{"compound": "Y7Rh6Sn23", "space_group": "#164", "system": "119Sn nuclear gamma resonance (NGR) spectrum", "method": "r2SCAN", "average Mössbauer isomer shift (IS) referenced to CaSnO3 or SnO2 [mm/s]": 2.11}
{"compound": "Ca2Ir3PtSn4", "space_group": "#115", "system": "119Sn nuclear gamma resonance (NGR) spectrum", "method": "r2SCAN", "average Mössbauer isomer shift (IS) referenced to CaSnO3 or SnO2 [mm/s]": 1.55}
{"compound": "In8Ga3Sn4", "space_group": "P-4m2", "system": "119Sn Mössbauer spectrum", "method": "r2SCAN", "average Mössbauer isomer shift (IS) referenced to CaSnO3 or SnO2 [mm/s]": 2.74}
{"compound": "La2Rh3Sn5", "space_group": "Cmc21", "system": "119Sn Mössbauer spectrum", "method": "r2SCAN", "average Mössbauer isomer shift (IS) referenced to CaSnO3 or SnO2 [mm/s]": 1.92}
{"compound": "MgFe4Sn6", "space_group": "#121", "system": "119Sn nuclear gamma resonance (NGR) spectrum", "method": "r2SCAN", "average Mössbauer isomer shift (IS) referenced to CaSnO3 or SnO2 [mm/s]": 2.11}
{"compound": "Co5Sn7", "space_group": "#107", "system": "119Sn nuclear gamma resonance (NGR) spectrum", "method": "r2SCAN", "average Mössbauer isomer shift (IS) referenced to CaSnO3 or SnO2 [mm/s]": 1.85}
{"compound": "Ni2InSn", "space_group": "Pmm2", "system": "119Sn Mössbauer spectrum", "method": "r2SCAN", "average Mössbauer isomer shift (IS) referenced to CaSnO3 or SnO2 [mm/s]": 1.91}
{"compound": "Sc3CuSn3", "space_group": "#12", "system": "119Sn nuclear gamma resonance (NGR) spectrum", "method": "r2SCAN", "average Mössbauer isomer shift (IS) referenced to CaSnO3 or SnO2 [mm/s]": 1.81}
{"compound": "iron distannide (FeSn2)", "space_group": "#70", "system": "119Sn nuclear gamma resonance (NGR) spectrum", "method": "r2SCAN", "average Mössbauer isomer shift (IS) referenced to CaSnO3 or SnO2 [mm/s]": 2.27}
{"compound": "BaRh2Sn3", "space_group": "Cmcm", "system": "119Sn Mössbauer spectrum", "method": "r2SCAN", "average Mössbauer isomer shift (IS) referenced to CaSnO3 or SnO2 [mm/s]": 1.71}
{"compound": "MgCo4Sn6", "space_group": "#121", "system": "119Sn nuclear gamma resonance (NGR) spectrum", "method": "r2SCAN", "average Mössbauer isomer shift (IS) referenced to CaSnO3 or SnO2 [mm/s]": 1.92}
{"compound": "InGaSn3", "space_group": "#11", "system": "119Sn nuclear gamma resonance (NGR) spectrum", "method": "r2SCAN", "average Mössbauer isomer shift (IS) referenced to CaSnO3 or SnO2 [mm/s]": 2.55}
{"compound": "MgRu4Sn6", "space_group": "#121", "system": "119Sn nuclear gamma resonance (NGR) spectrum", "method": "r2SCAN", "average Mössbauer isomer shift (IS) referenced to CaSnO3 or SnO2 [mm/s]": 1.93}
{"compound": "Ba2Al2Sn5", "space_group": "#123", "system": "119Sn nuclear gamma resonance (NGR) spectrum", "method": "r2SCAN", "average Mössbauer isomer shift (IS) referenced to CaSnO3 or SnO2 [mm/s]": 2.51}
{"compound": "Sc2Ni2Sn3", "space_group": "Cmcm", "system": "119Sn Mössbauer spectrum", "method": "r2SCAN", "average Mössbauer isomer shift (IS) referenced to CaSnO3 or SnO2 [mm/s]": 1.83}
{"compound": "YPdSn3", "space_group": "#107", "system": "119Sn nuclear gamma resonance (NGR) spectrum", "method": "r2SCAN", "average Mössbauer isomer shift (IS) referenced to CaSnO3 or SnO2 [mm/s]": 2.14}